Simulation summary

formula; symmetry; system; theory; remark; result
GaAl3As3Sb; P3m1; neutral Al-on-Sb antisite, 32-atom cell, from the pure elements; PBEsol; doubtful; defect formation energy 1.74 eV
AlIn6P6Sb; R3m; neutral vacant P site (Va_P) (site 4 of 6), 42-atom cell, from the pure elements; r2SCAN+D3(BJ)-ATM; doubtful: it includes the strain energy of another functional's geometry; defect formation energy 3.21 eV
wurtzite OZn; P63mc; Hf at the Zn position (Hf_Zn), 1 in 18; DD-r2SCANH; -; calculated occupied-unoccupied gap 0.000 eV
Fr2Sb3; Fmmm; -; PET-MAD-S 1.6 (machine-learned potential); -; atomic volume 52.1 Å³/atom